{"formula": "Sc3CoSi3", "sg": "C2/m", "xc": "r²SCAN", "volume per atom [Å^3/atom]": 16.6}
{"formula": "rock-salt LaP", "sg": "Fm-3m", "xc": "r²SCAN", "density [g/cc]": 5.04, "formation energy with respect to competing phases [meV atom⁻¹]": -236, "atomization energy per atom [eV/atom]": 5.49, "experiment": "density = 5.18 g/cm³ (cubic), cohesive energy = 1050 kJ/mol (heats of formation)"}
{"formula": "Y9In3N2", "sg": "P-3m1", "xc": "r²SCAN", "remark": "the magnetic order is undecided", "magnetization M [Bohr magnetons per atom]": 0.13}
{"formula": "Tl2MnCl4", "sg": "No. 11", "xc": "HSE06", "calculated band gap Eg [eV]": 4.35}
{"formula": "LuMoC2", "sg": "No. 62", "xc": "Meep, on r²SCAN", "photomask dense-line image contrast [%]": 97.0, "mask ΔBF between two pitches [nm]": 5.7}
{"formula": "Chevrel-phase Mo3S4(3-1-21) slab", "xc": "r²SCAN", "vacuum work function [eV]": 5.43}
{"formula": "cinnabar (HgS)", "case": "temperature: 600, bands: hse06, doping: 20", "xc": "Boltzmann transport with scattering in proportion to the density of states (r²SCAN's bands fitted to HSE06's, with spin-orbit coupling)", "thermopower at 600 K for electron doping of 10²⁰ cm⁻³ in the DOS scattering model [uV/K]": -82, "Seebeck coefficient at 600 K and a hole concentration of 10²⁰ cm⁻³ (scattering rate proportional to the DOS) [uV/K]": 268}
{"formula": "Hf3Co4Zn", "sg": "No. 166", "xc": "r²SCAN, with a core hole", "mean EB(Co 2p3/2) with the core hole included [eV]": 778.21, "range of Co 2p3/2 core-level binding energies across sites [eV]": 0.24}
{"formula": "ScHf3", "sg": "No. 63", "case": "spin-orbit: if heavy", "xc": "the Boltzmann equation for a metal (r²SCAN, scaled by Ziman's formula, with PBEsol's spin-orbit correction)", "Ziman resistivity ρe-ph at T = 77 K (r²SCAN plus SOC correction, if any) [μΩ·cm]": 7.37}
{"formula": "BaRhBi2", "sg": "Cmcm", "xc": "PBEsol", "magnetization M [Bohr magnetons per atom]": 0.00}
{"formula": "Be2PbGeSb4", "sg": "No. 82", "xc": "r²SCAN", "density [g/cc]": 5.96, "formation energy with respect to competing phases [meV atom⁻¹]": 62, "atomization energy per atom [eV/atom]": 3.02, "density of states at the Fermi energy [per eV per atom]": 0.05}
{"formula": "TlCu2Te2", "sg": "No. 139", "xc": "the Boltzmann equation for a metal (on r²SCAN's electron-phonon coupling, with PBEsol's spin-orbit correction)", "r2SCAN electron mean free path at room temperature, including any spin-orbit correction [nm]": 6.6, "phonon contribution to the electrical resistivity at room temperature [μΩ·cm]": 44.39, "electrical resistivity of a square nanowire 8 nm wide at room temperature (r2SCAN, with any SOC correction) [μΩ·cm]": 46.9, "Drude relaxation time at room temperature (r2SCAN, with any spin-orbit correction) [fs]": 10.5, "maximum-to-minimum directional resistivity ratio from r2SCAN with any spin-orbit coupling correction": 4.40, "lowest principal value of ρe-ph at room temperature from r2SCAN with any correction for spin-orbit interaction [μΩ·cm]": 32.96}